First-principles data

tetragonal ordered InP₀.₅Sb₀.₅ (space group P-4m2) | GGA-PBEsol | cell volume per atom: 30 Å^3/atom
Al2SbAs (space group P-4m2), Si substituting for Al, 1 in 16 | GGA-PBEsol | calculated max. energy gap near EF: 0.415 eV | calculated ε(lowest unoccupied) − ε(highest occupied): 0.000 eV